First-principles data

1. α-cristobalite SiO2(101) with 4.9 single silanols per nm², N atom (in C10H18HfNO; bonded to 2 C and Hf) of the adsorbed product of the step O-Hf(C5H5)(NMe2)2* + iPrOH → O-Hf(C5H5)(NMe2)(OiPr)* + HNMe2 (earlier: HfCp(NMe2)3 binds at O-H and loses NMe2 as HNMe2), coverage 0.61 per nm²: HSE06 ΔSCF on r²SCAN+rVV10 geometries (remark: not checked against measurements; the product may have lower forms) core-level N 1s binding-energy shift relative to N bonded to 2 C and Hf in gaseous HfCp(NMe2)3, a mean over 3 such atoms 0.34 eV
2. hydroxyl-covered hexagonal La2O3(0001) bearing 10.0 OH groups per square nanometer, N atom (in C6H18N3Ta; bonded to 2 C and Ta; N-C 1.44 Å, N-Ta 2.08 Å; one of 2 alike) of the adsorbed product of the step O-H* + O-Ta(NMe2)4* → (O)2Ta(NMe2)3* + HNMe2 (earlier: Ta(NMe2)5 binds at O-H and loses NMe2 as HNMe2), adsorption density 0.83 nm⁻²: HSE06 ΔSCF on r²SCAN+rVV10 geometries (remark: not checked against measurements; one of several forms of this termination; the surface is metastable, as it has a lower form; the product may have lower forms; a little less sure, as it converged slowly) N 1s core-level shift vs. N bonded to 2 C and Ta in gas-phase Ta(NMe2)5, averaged over 5 such atoms -2.14 eV
3. α-Al2O3 (space group R-3c), Ga on Al's site next to N on O's site, charge +3, atom: N with 2 O at 1.49 to 1.51 Å and 3 Al at 2.09 to 2.28 Å, part of the defect: HSE06 ΔSCF on r²SCAN geometries (remark: such values missed their lab check) ΔEB(N 1s) relative to N_O (q = -1) 9.00 eV
4. hydroxylated monoclinic HfO2(-111) surface (2.3 terminal OH/nm², 2.3 bridging OH/nm²), N atom (in C16H40N4Ta; bonded to H, 2 C and Ta; donating an H bond to O) of reacted Ta(NtBu)(NEt2)3 (turned into C16H40N4Ta (with H from the slab, on O)), adsorption density 0.57 nm⁻²: HSE06 ΔSCF on r²SCAN+rVV10 geometries (remark: not checked against measurements; other products may be lower) core-level N 1s binding-energy shift relative to N bonded to 2 C and Ta in gaseous Ta(NtBu)(NEt2)3 1.66 eV
5. bare (0001)-oriented β-Si3N4 surface, N atom (bonded to 2 C and W, and to Si of the surface; one of 2 alike) of intact adsorbed W(NtBu)2(NMe2)2, adsorption density 0.67 nm⁻²: PBEsol ΔSCF on r²SCAN+rVV10 geometries (remark: not checked against measurements; the surface is metastable, as it has a lower form; partly dissociated, with a bond stretched by over 18%) ΔEB(N 1s) w.r.t. N bonded to 2 C and W in gas-phase W(NtBu)2(NMe2)2 1.45 eV
6. Si3N4/Al0.25Ga0.75N stack with interfaces on the polar Al0.25Ga0.75N faces, N atom (bonded to 4 Si at 1.69 to 1.85 Å; 4.3 Å from the defect's centre; 3.4 Å into the amorphous Si3N4 from the interface at the N face (000-1) of Al0.25Ga0.75N) at an N vacancy (charge +3; 0.8 Å into the Al0.25Ga0.75N from the interface at the N face (000-1) of Al0.25Ga0.75N) in a stack: HSE06 ΔSCF (remark: atoms' shifts narrowly missed their lab check; one small model of the interface; includes this model's interface dipole) N 1s XPS peak shift towards higher binding energy from the mean peak position inside defect-free Al0.25Ga0.75N 1.85 eV
7. Ru(0001) slab with an ordered (2×2) overlayer of O adatoms in threefold hcp positions (¼ monolayer), N atom (bonded to 2 C and Zr; one of 2 alike) of intact adsorbed ZrCp(NMe2)3, adsorption density 0.99 nm⁻²: PBEsol ΔSCF on r²SCAN+rVV10 geometries (remark: not checked against measurements; the hole is probably overscreened in this small cell) core-level N 1s binding-energy shift (relative to N bonded to 2 C and Zr in gaseous ZrCp(NMe2)3, a mean over 3 such atoms, after adding the adsorbate-free surface's work function) 0.11 eV